diffusion of subsurface N toward the Mo(111) surface (1.9 N atoms/nm², from the lowest-energy site at a depth of 2.15–4.3 Å to the lowest-energy site within 2.15 Å below the surface) was studied in r2SCAN+rVV10 + harmonic transition-state theory on rescaled rev-vdW-DF2 geometries and vibrations, where its log₁₀[k(200 °C)/s⁻¹] equals -0.5, its log₁₀[k(300 °C)/s⁻¹] equals 1.9 and its log₁₀[k(400 °C)/s⁻¹] equals 3.5. Within r2SCAN+rVV10 + harmonic transition-state theory on rescaled rev-vdW-DF2 geometries and vibrations, inward hopping of B at the Rh (111) facet (B areal density 1.8 nm⁻², from the energetically preferred site in the top 2.15 Å to that 2.15–4.3 Å below the surface) (remark: not checked against measurements; the slab may have a lower magnetic state) is found to have a log₁₀[k(200 °C)/s⁻¹] of -19.9, a log₁₀[k(300 °C)/s⁻¹] of -14.2 and a log₁₀[k(400 °C)/s⁻¹] of -10.1.